First-principles data

YCuP (P-6m2)
functional: r2SCAN meta-GGA
unscreened plasma energy of free electrons: 3.94 eV
least unscreened plasma energy over polarisations: 3.82 eV
lowest plasmon: 0.97 eV
interband onset: 1.28 eV
width of clear window above plasmon: 0.30 eV
sunlight absorbed by an opaque piece: 56 %

Ti8CN4 (R-3m)
functional: r2SCAN meta-GGA
unscreened plasma energy of free electrons: 3.29 eV
least unscreened plasma energy over polarisations: 2.88 eV
lowest plasmon: 14.67 eV
sunlight absorbed by an opaque piece: 44 %
daylight through a 10 nm film: 24 %
width of hyperbolic range: 0.00 eV

CaPt2InGe (P4/nmm)
functional: r2SCAN meta-GGA
unscreened plasma energy of free electrons: 5.14 eV
least unscreened plasma energy over polarisations: 4.47 eV
lowest plasmon: 13.36 eV
plasmonic quality −ε1/ε2 at 633 nm: 0.77
sunlight absorbed by an opaque piece: 35 %
daylight through a 10 nm film: 42 %

ScRh2Si3 (I4/mmm)
functional: r2SCAN meta-GGA
unscreened plasma energy of free electrons: 3.30 eV
least unscreened plasma energy over polarisations: 1.91 eV
lowest plasmon: 19.08 eV
plasmonic quality −ε1/ε2 at 633 nm: 0.10
sunlight absorbed by an opaque piece: 46 %
daylight through a 10 nm film: 34 %